{"formula": "4H-carborundum", "sg": "P6₃mc", "case": "O dopant on a C site paired with an O dopant on a C site, 4H polytype, charge +1, spin 1/2, on the hexagonal site of C and the hexagonal site of C, about C1 symmetry, nucleus: Si with 3 C at 1.86 to 1.93 Å and 1 Si at 2.36 Å, 3.25 Å from the atom with the most spin", "xc": "DD-PBE0 on HSE06 geometries", "remark": "this charge is never the stable one; the isotropic part lacks core polarization", "Si-29 contact hyperfine constant [MHz]": 27.9, "axial component b of the ²⁹Si hyperfine tensor (A∥ = a + 2b) [MHz]": 2.59}